* gaseous ScBr2(NH2), name: amidodibromoscandium: ωB97M-V//ωB97X-D3(BJ) Sc(3d) character of the attached electron's orbital at the anion's equilibrium geometry 57 %, Sc(4s) character of the attached electron's orbital at the anion's equilibrium geometry 26 %, fraction of the relaxed anion's excess-electron orbital outside the occupied free-atom shells 16 %, r_rms of the extra electron's orbital in the relaxed anion 1.7 Å
* gaseous ScBr3, name: scandium tribromide: ωB97M-V//ωB97X-D3(BJ) Sc(3d) character of the attached electron's orbital at the anion's equilibrium geometry 60 %, Sc(4s) character of the attached electron's orbital at the anion's equilibrium geometry 21 %, fraction of the relaxed anion's excess-electron orbital outside the occupied free-atom shells 19 %, r_rms of the extra electron's orbital in the relaxed anion 1.5 Å